Simulation summary

r²SCAN predicts that TlAlW2O8 (#164) has an ω_max(Γ) without LO-TO splitting of 1046 1/cm, a position of the strongest Raman peak between 120 and 400 cm⁻¹ of 380 1/cm, a Raman efficiency of the most intense line between 120 and 400 cm⁻¹ of 142.7 10⁻⁹ per cm and steradian, a differential Raman cross-section per unit volume summed over all non-LO lines between 120 and 400 cm⁻¹ of 248.1 10⁻⁹ per cm and steradian and an integrated intensity of the strongest Raman peak between 120 and 400 cm⁻¹ relative to the whole spectrum of 33 %. r²SCAN predicts that NaBaPtH3 (#194) has an ω_max(Γ) without LO-TO splitting of 1759 1/cm. r²SCAN+rVV10 gives CsInBr3 (#14) an ω_max(Γ) without LO-TO splitting of 234 1/cm, a position of the strongest Raman peak between 120 and 400 cm⁻¹ of 141 1/cm, a Raman efficiency of the most intense line between 120 and 400 cm⁻¹ of 427.5 10⁻⁹ per cm and steradian, a differential Raman cross-section per unit volume summed over all non-LO lines between 120 and 400 cm⁻¹ of 532.6 10⁻⁹ per cm and steradian and an integrated intensity of the strongest Raman peak between 120 and 400 cm⁻¹ relative to the whole spectrum of 36 %. r²SCAN gives Li7BaZn (#123) an ω_max(Γ) without LO-TO splitting of 361 1/cm and a minimum optical vibrational frequency of -16 1/cm.